| Compound | System | Theory | Remark | Result |
|---|---|---|---|---|
| amorphous SiO2 of ordinary density, built by bond switching | reaction Si-O + NH3 → Si-NH2 + H-O of one molecule with one Si-O bond, lowest found in a search over such bonds | rev-vdW-DF2 on r2SCAN+rVV10 geometries | barely checked against measurements; the glass is a bond-switching model; probably about 0.2 eV too low, to judge by coupled cluster on molecules | ETS (vs. free gas + empty glass) 0.42 eV |
| bare Ru(0001) | reaction Hf(OiPr)4 → C12H27HfO4* + H* (by C-H scission; Hf(OiPr)4 = tetraisopropoxohafnium) at a full inhibitor layer of (dimethylamino)trimethylsilane (bound by SiMe3(NMe2) → SiC5H14N* + ½ H2; 1.9 per nm²), less one molecule per cell,, 1.57 nm² cell | rev-vdW-DF2//r2SCAN+rVV10 | not checked against measurements | transition-state energy relative to the separated reactants -0.74 eV; activation energy from the adsorbed state 0.83 eV; transition-state energy difference between the inhibited and uninhibited surfaces (inhibited − uninhibited, each at its best site) 1.31 eV; final-state energy with products adsorbed, relative to reactants at infinite separation -1.51 eV |
| amorphous Si3N4 film surface with NH2 and NH site densities of 4.3 and 4.3 nm⁻², respectively | reaction [C5H9O2]* + Hf(NMe2)4 → NMe2* + [C5H9O2]Hf(NMe2)3 (Hf(NMe2)4 = tetrakis(dimethylamido)hafnium) at a full inhibitor layer of pivalic acid (bound by tBuCOOH + NH2* → C5H9O2* + NH3; 3.4 per nm²), less one molecule per cell,, 1.16 nm² cell | HSE06-D3(BJ)//r2SCAN+rVV10 | not checked against measurements; from a constrained structure, not a true saddle; its edge-sharing tetrahedra may be unusually reactive; one patch of a glass that a learned potential made; the slab has a lower form | transition-state energy relative to the separated reactants 3.03 eV; activation energy from the adsorbed state 3.86 eV |
| amorphous HfO2 with 6.7×10¹⁴ OH/cm² | reaction Hf(NMe2)4 → HfC8H24N4(H)* (in which the surface's O-H bond parts, with what it took from the surface in brackets; Hf(NMe2)4 = tetrakis(dimethylamido)hafnium) at a full inhibitor layer of hexanethiol (bound by HexSH + OH* → C6H13S* + H2O; 4.2 per nm²), less one molecule per cell,, 1.19 nm² cell | optB88-vdW//r2SCAN+rVV10 | not checked against measurements; from a constrained structure, not a true saddle; one patch of a glass that a learned potential made; the reference layer relaxed to a lower form; the top may be a constrained point on the way into the layer | transition-state energy relative to the separated reactants -0.73 eV; transition-state energy difference between the inhibited and uninhibited surfaces (inhibited − uninhibited, each at its best site) 1.55 eV |